| formula | symmetry | system | theory | remark | γ_surf [J m⁻²] |
|---|---|---|---|---|---|
| tetragonal Zr4TaN4 | No. 87 | (001) surface plane, 9.2 Å thick film | optPBE-vdW | doubtful: it includes the strain energy of another functional's geometry | 1.71 |
| tetragonal Mg2Rh2Si | No. 127 | (100) surface plane, 9.1 Å thick film | HSE06 hybrid DFT | doubtful: it includes the strain energy of another functional's geometry | 1.97 |
| hexagonal LiBeAs | No. 186 | (11-20) surface plane, 7.7 Å thick film | DFT (PBEsol) | - | 0.91 |
| hexagonal Ta3VN4 | No. 187 | (11-20) surface plane, 4.3 Å thick film | DFT (PBEsol) | - | 3.39 |